With HSE06 hybrid DFT, we obtain for the boron–calcium complex (BAl–CaAl) in w-AlN (charge +1, spin 1, about C1 symmetry, nucleus: Al with 4 N at 1.84 to 1.92 Å, 1.88 Å from the atom with the most spin) a ²⁷Al C_Q of -8.74 MHz, a η of 0.78, a net spin within the atom's Voronoi cell of 0.001 electrons, a spin-up minus spin-down s occupation in the atom's PAW sphere of -0.006 electrons, a local p-channel spin population (PAW-sphere projection) of -0.010 electrons and a d-orbital spin population in the atom's PAW sphere of 0.009 electrons.